{"compound": "monoclinic (P21/c) Hf0.5Zr0.5O2 with V on 12.5% of the cation sites and compensating vacancies on 3.12% of the cation sites", "system": "stress-free, one quasi-random Zr14Hf13V4O64 cell", "method": "r²SCAN+rVV10", "remark": "not checked against measurements", "arithmetic mean of the Voigt and Reuss bulk moduli [GPa]": 188, "Hill average of the shear modulus, μH [GPa]": 81}
{"compound": "polar Pca2₁ Hf₀.₅Zr₀.₅O₂ with cation-site fractions of 12.5% Sc and 12.5% Ta", "system": "stress-free, one quasi-random Hf12Zr12Sc4Ta4O64 cell", "method": "PBEsol", "remark": "not checked against measurements", "arithmetic mean of the Voigt and Reuss bulk moduli [GPa]": 204, "Hill average of the shear modulus, μH [GPa]": 106}
{"compound": "polar orthorhombic Hf₀.₅Zr₀.₅O₂ with Sn substituting for 6.25% of the cations", "system": "stress-free, one quasi-random Hf15Zr15Sn2O64 cell", "method": "LDA", "remark": "not checked against measurements", "arithmetic mean of the Voigt and Reuss bulk moduli [GPa]": 223, "Hill average of the shear modulus, μH [GPa]": 113}
{"compound": "polar Pca2₁ ZrO₂ with cation-site fractions of 6.25% In and 6.25% Ta", "system": "stress-free, one quasi-random Zr28In2Ta2O64 cell", "method": "r²SCAN+rVV10", "remark": "not checked against measurements", "arithmetic mean of the Voigt and Reuss bulk moduli [GPa]": 205, "Hill average of the shear modulus, μH [GPa]": 106}
{"compound": "polar Pca2₁ ZrO₂ with cation-site fractions of 12.5% Sc and 12.5% Ta", "system": "stress-free, one quasi-random Zr24Sc4Ta4O64 cell", "method": "PBEsol", "remark": "not checked against measurements", "arithmetic mean of the Voigt and Reuss bulk moduli [GPa]": 199, "Hill average of the shear modulus, μH [GPa]": 102}
{"compound": "polar orthorhombic (Pca21) Hf₀.₅Zr₀.₅O₂ with V on 6.25% of the cation sites and N on 3.12% of the anion sites", "system": "stress-free, one quasi-random Hf15Zr15V2O62N2 cell", "method": "PBEsol", "remark": "not checked against measurements", "arithmetic mean of the Voigt and Reuss bulk moduli [GPa]": 186, "Hill average of the shear modulus, μH [GPa]": 97}
{"compound": "ZrO₂:Ag (6.25 cat%) in the monoclinic P21/c phase with compensating V_O on 4.69% of sites", "system": "stress-free, one quasi-random Zr30Ag2O61 cell", "method": "r²SCAN+rVV10", "remark": "not checked against measurements", "arithmetic mean of the Voigt and Reuss bulk moduli [GPa]": 179, "Hill average of the shear modulus, μH [GPa]": 81}
{"compound": "Y–Sc co-doped polar o-phase ZrO₂ (Pca2_1) with Y on 6.25% and Sc on 6.25% of cation sites, compensated by vacancies on 3.12% of O sites", "system": "stress-free, one quasi-random Zr28Y2Sc2O62 cell", "method": "LDA", "remark": "not checked against measurements; a more distorted form of the stress-free polar phase is lower", "arithmetic mean of the Voigt and Reuss bulk moduli [GPa]": 217, "Hill average of the shear modulus, μH [GPa]": 87}
{"compound": "polar orthorhombic (Pca21) ZrO₂ with Gd on 3.12% of the cation sites and F on 1.56% of the anion sites", "system": "stress-free, one quasi-random Zr31GdO63F cell", "method": "r²SCAN+rVV10", "remark": "not checked against measurements", "arithmetic mean of the Voigt and Reuss bulk moduli [GPa]": 208, "Hill average of the shear modulus, μH [GPa]": 107}
{"compound": "polar orthorhombic (Pca21) ZrO2 with Al on 3.12% of the cation sites, Y on 3.12% of the cation sites and compensating vacancies on 1.56% of the O sites", "system": "stress-free, one quasi-random Zr30AlYO63 cell", "method": "r²SCAN", "remark": "not checked against measurements", "arithmetic mean of the Voigt and Reuss bulk moduli [GPa]": 192, "Hill average of the shear modulus, μH [GPa]": 94}
{"compound": "beryllium-doped ZrO₂ in the polar Pca2_1 phase, Be on 3.12% of cation sites with compensating V_O on 1.56% of O sites", "system": "stress-free, one quasi-random Zr31BeO63 cell", "method": "LDA", "remark": "not checked against measurements; uncertain, as one strain is very soft", "arithmetic mean of the Voigt and Reuss bulk moduli [GPa]": 207, "Hill average of the shear modulus, μH [GPa]": 93}
{"compound": "La–Ga co-doped polar o-phase Hf₀.₅Zr₀.₅O₂ (Pca2_1) with La on 6.25% and Ga on 6.25% of cation sites, compensated by vacancies on 3.12% of O sites", "system": "stress-free, one quasi-random Hf14Zr14La2Ga2O62 cell", "method": "PBEsol", "remark": "not checked against measurements", "arithmetic mean of the Voigt and Reuss bulk moduli [GPa]": 190, "Hill average of the shear modulus, μH [GPa]": 88}
{"compound": "lead-doped HfO₂ in the polar Pca2_1 phase, Pb on 3.12% of cation sites with compensating V_O on 1.56% of O sites", "system": "stress-free, one quasi-random Hf31PbO63 cell", "method": "r²SCAN+rVV10", "remark": "not checked against measurements", "arithmetic mean of the Voigt and Reuss bulk moduli [GPa]": 213, "Hill average of the shear modulus, μH [GPa]": 114}
{"compound": "polar orthorhombic (Pca21) Hf0.5Zr0.5O2 with Ge on 9.38% of the cation sites", "system": "stress-free, one quasi-random Zr15Hf14Ge3O64 cell", "method": "LDA", "remark": "not checked against measurements; uncertain, as one strain is very soft", "arithmetic mean of the Voigt and Reuss bulk moduli [GPa]": 215, "Hill average of the shear modulus, μH [GPa]": 97}
{"compound": "polar orthorhombic (Pca21) Hf0.5Zr0.5O2 with Te on 6.25% of the cation sites", "system": "stress-free, one quasi-random Hf15Zr15Te2O64 cell", "method": "r²SCAN+rVV10", "remark": "not checked against measurements", "arithmetic mean of the Voigt and Reuss bulk moduli [GPa]": 211, "Hill average of the shear modulus, μH [GPa]": 110}
{"compound": "monoclinic (P21/c) Hf₀.₅Zr₀.₅O₂ with Al on 3.12% and Y on 3.12% of cation sites and compensating vacancies on 1.56% of O sites", "system": "stress-free, one quasi-random Hf15Zr15AlYO63 cell", "method": "r²SCAN+rVV10", "remark": "not checked against measurements", "arithmetic mean of the Voigt and Reuss bulk moduli [GPa]": 184, "Hill average of the shear modulus, μH [GPa]": 97}
{"compound": "polar orthorhombic (Pca21) Hf0.5Zr0.5O2 with Sc on 12.5% of the cation sites and compensating vacancies on 3.12% of the O sites", "system": "stress-free, one quasi-random Hf14Zr14Sc4O62 cell", "method": "r²SCAN+rVV10", "remark": "not checked against measurements", "arithmetic mean of the Voigt and Reuss bulk moduli [GPa]": 204, "Hill average of the shear modulus, μH [GPa]": 85}
{"compound": "gadolinium-doped Hf₀.₅Zr₀.₅O₂ in the polar Pca2_1 phase, Gd on 18.8% of cation sites with compensating V_O on 4.69% of O sites", "system": "stress-free, one quasi-random Hf13Zr13Gd6O61 cell", "method": "PBEsol", "remark": "not checked against measurements; the polar phase is strongly distorted; a more distorted form of the stress-free polar phase is lower", "arithmetic mean of the Voigt and Reuss bulk moduli [GPa]": 192, "Hill average of the shear modulus, μH [GPa]": 78}
{"compound": "dysprosium-doped ZrO₂ in the polar Pca2_1 phase, Dy on 12.5% of cation sites with compensating V_O on 3.12% of O sites", "system": "stress-free, one quasi-random Zr28Dy4O62 cell", "method": "HSE06", "remark": "not checked against measurements; a more distorted form of the stress-free polar phase is lower", "arithmetic mean of the Voigt and Reuss bulk moduli [GPa]": 201, "Hill average of the shear modulus, μH [GPa]": 90}
{"compound": "La–Ge co-doped polar o-phase HfO₂ (Pca2_1) with La on 12.5% and Ge on 6.25% of cation sites, compensated by vacancies on 3.12% of O sites", "system": "stress-free, one quasi-random Hf26La4Ge2O62 cell", "method": "PBEsol", "remark": "not checked against measurements; the polar phase is strongly distorted; uncertain, as one strain is very soft", "arithmetic mean of the Voigt and Reuss bulk moduli [GPa]": 169, "Hill average of the shear modulus, μH [GPa]": 49}